Calculated properties

According to rev-vdW-DF2, an ordered monolayer of the thiol C12H10S (R-SH → RS* + H*, R = biphenyl-4-yl, H* on a surface anion) on bare rutile SnO2(110) (2.33 molecules per nm², 1 per cell) (remark: this kind of calculation missed its lab check; sensitive to the slab's thickness) has a monolayer thickness (top atom of the uncoated surface to top atom of the molecules, excluding H) of 5.7 Å.